Simulation summary

Task: estimate the r²SCAN+SOC result for BaGa2Sn3 (P6/mmm).
Answer: ΔEf -0.2 eV/atom